DFT results

1. Ru(0001) (clean surface), reaction Ru(dmbd)(CO)3 → C9H9O3Ru* + H* (by C-H scission; Ru(dmbd)(CO)3 = tricarbonyl(2,3-dimethylbutadiene)ruthenium) at a full inhibitor layer of ethanol (bound by EtOH → C2H5O* + ½ H2; 5.7 per nm²), less one molecule per cell,, A = 1.57 nm², P = 10 Pa: transition-state theory on rev-vdW-DF2//r2SCAN+rVV10 (remark: not checked against measurements; an unconfirmed saddle; the inhibitors move aside, over an unknown barrier; with estimated vibrations) log10 of the rate constant from the adsorbed state in s⁻¹ at 250 °C -2.7
2. amorphous SiO₂ with 4.1×10¹⁴ OH/cm², reaction O-H* + RuO4 → O-RuO3(OH)* at a full inhibitor layer of pivalic acid (bound by tBuCOOH + OH* → C5H9O2* + H2O; 2.8 per nm²), less one molecule per cell,, A = 1.45 nm², P = 10 Pa: transition-state theory on optB88-vdW//r2SCAN+rVV10 (remark: not checked against measurements; one patch of a glass that a learned potential made; the slab has a lower form; with estimated vibrations) log10 of the rate constant from the adsorbed state in s⁻¹ at 250 °C -0.9
3. amorphous HfO₂ with 6.7×10¹⁴ OH/cm², reaction O-H* + HfCp(NMe2)3 → O-Hf(C5H5)(NMe2)2* + HNMe2 (HfCp(NMe2)3 = (cyclopentadienyl)tris(dimethylamido)hafnium) at a full inhibitor layer of pyrrole (bound by pyrrole + OH* → C4H4N* + H2O; 3.3 per nm²), A = 1.19 nm², P = 10 Pa: transition-state theory on optB88-vdW//r2SCAN+rVV10 (remark: not checked against measurements; one patch of a glass that a learned potential made; with estimated vibrations) log10 of the rate constant from the adsorbed state in s⁻¹ at 250 °C -6.8
4. bare Mo(110), reaction [O]* + MoCp2H2 → H* + [O]MoH(C5H5)2 (MoCp2H2 = bis(cyclopentadienyl)dihydridomolybdenum) at a full inhibitor layer of acetic acid (bound by AcOH → C2H3O* + O* + ½ H2; 3.9 per nm²), less one molecule per cell,, 1.54 nm² cell, gas at 10 Pa: transition-state theory on optB88-vdW//r2SCAN+rVV10 (remark: not checked against measurements; a spectator ligand has slipped on or left its metal; from a constrained structure, not a true saddle; with estimated vibrations) log10 of the rate constant from the adsorbed state in s⁻¹ at 250 °C 9.6
5. amorphous Al2O3 with 7.2 OH per nm², reaction C4H12NSi* + H2 → C4H13NSi + H* at a full inhibitor layer of bis(dimethylamino)dimethylsilane (bound by SiMe2(NMe2)2 + H* → SiC4H12N* + C2H7N; 1.8 per nm²), 1.11 nm² cell, gas at 10 Pa: transition-state theory on optB88-vdW//r2SCAN+rVV10 (remark: r2SCAN+rVV10 missed its lab check on layers' densities and losses; one patch of a glass that a learned potential made; the slab has a lower form; with estimated vibrations) log10 of the rate constant from the adsorbed state in s⁻¹ at 250 °C -11.8
6. amorphous Si₃N₄ surface with 4.3 NH₂ nm⁻² and 4.3 NH nm⁻², reaction Mo(CO)6 → Mo(CO)5* + CO at a full inhibitor layer of 2,2,6,6-tetramethyl-3,5-heptanedione (enol) (bound by Hthd + NH2* → C11H19O2* + NH3; 1.7 per nm²), A = 1.16 nm², P = 10 Pa: transition-state theory on ωB97M-V//r2SCAN+rVV10 (remark: not checked against measurements; from a constrained structure, not a true saddle; its edge-sharing tetrahedra may be unusually reactive; one patch of a glass that a learned potential made; the slab has a lower form; with estimated vibrations) log10 of the rate constant from the adsorbed state in s⁻¹ at 250 °C -41.6
7. W(110) (clean surface), reaction SiH2(NEt2)2 → SiH2(NEt2)* + NEt2* (SiH2(NEt2)2 = bis(diethylamino)silane), A = 1.13 nm², P = 10 Pa: transition-state theory on rev-vdW-DF2//r2SCAN+rVV10 (remark: this method missed its lab check on sticking probabilities; crowded by its periodic images; with estimated vibrations) log10 of the rate constant from the adsorbed state in s⁻¹ at 250 °C 10.8
8. Cu(111) (clean surface), reaction HfCp(NMe2)3 → C11H22HfN3* + H* (by C-H scission; HfCp(NMe2)3 = (cyclopentadienyl)tris(dimethylamido)hafnium) at a full inhibitor layer of butanethiol (bound by BuSH → C4H9S* + ½ H2; 6.1 per nm²), A = 1.48 nm², P = 10 Pa: transition-state theory on optB88-vdW//r2SCAN+rVV10 (remark: not checked against measurements; a surface atom is drawn up, over an unknown barrier; from a constrained structure, not a true saddle; with estimated vibrations) log10 of the rate constant from the adsorbed state in s⁻¹ at 250 °C -25.6